| Compound | Symmetry | expt. | Method | Bulk modulus [GPa] |
|---|---|---|---|---|
| Ti₂TaRe₃ | P4/mmm | - | r2SCAN | 258 |
| sodium nitrite | Imm2 | bulk modulus = 21.9 GPa (single crystal, diamond-anvil single-crystal XRD) | r²SCAN+rVV10 | 33 |
| CaTaB₄ | P6/mmm | - | r2SCAN | 200 |
| RuPtAl2 | P4/mmm | - | r2SCAN | 217 |
| RaLa₄Ti₄O₁₅ | P3̄c1 | - | r2SCAN | 165 |
| YSc₆Se₈ | P6₃mc | - | r2SCAN | 73 |
| Sc2Os3Al | P63/mmc | - | LDA | 217 |
| Sc₂TcAl | Fm3̄m | - | r²SCAN+rVV10 | 117 |